decomposition of adsorbed TaCl₅ to adsorbed TaCl₄ and adsorbed Cl on the nitrogen-terminated (101̄1) face of ε-TaN by r2SCAN+rVV10//rev-vdW-DF2 (remark: the same calculation in rev-vdW-DF2 missed its lab check; it probably has a faster way to split) → barrier height from the adsorbed reactant to the transition state 0.02 eV, TS energy vs. gas-phase reactant -4.53 eV
the reaction OCHC(O)O* → OC(O)CO* + H* on Cu(111) by rev-vdW-DF2 (remark: this method missed its lab check) → barrier height from the adsorbed reactant to the transition state 1.16 eV
the reaction MoF6* → MoF5* + F* on Mo/N-terminated β-Mo2N(001) by r2SCAN+rVV10//rev-vdW-DF2 (remark: the same calculation in rev-vdW-DF2 missed its lab check; may include the slab's own magnetism; the barrier may be too low, as DFT didn't follow the whole path) → barrier height from the adsorbed reactant to the transition state 0.36 eV, TS energy vs. gas-phase reactant -4.68 eV
Mo(PF₃)₄* → Mo(PF₃)₃* + PF₃* on Mo(110) by optB88-vdW//rev-vdW-DF2 (remark: the same calculation in rev-vdW-DF2 missed its lab check; an earlier saddle may be higher) → barrier height from the adsorbed reactant to the transition state 0.33 eV
reaction Mo(CH3NCH2)(N(CH3)2)* → Mo(N(CH3)2)* + CH3NCH2* on Si-terminated tetragonal MoSi2(112) by optB88-vdW//rev-vdW-DF2 (remark: the same calculation in rev-vdW-DF2 missed its lab check) → barrier height from the adsorbed reactant to the transition state 1.24 eV
IrO₂(ads) → IrO(ads) + O(ads) on the Ir(211) surface by RPBE//rev-vdW-DF2 → barrier height from the adsorbed reactant to the transition state 0.12 eV
surface reaction SiH₃CH₃_ads → CH₃_ads + SiH₃_ads at the Co/Si-terminated (100) surface of CoSi by RPBE//rev-vdW-DF2 (remark: it probably has a faster way to split) → barrier height from the adsorbed reactant to the transition state 1.07 eV, TS energy vs. gas-phase reactant 0.55 eV
elementary step cyclo[CH(SiCl₃)CHCHCHCH]* → cyclo[CH(SiCl₂)CHCHCHCH]* + Cl* over Si-terminated PtSi(011) (lattice parameters b < a < c) by rev-vdW-DF2 (remark: this method missed its lab check) → barrier height from the adsorbed reactant to the transition state 1.09 eV, TS energy vs. gas-phase reactant -1.06 eV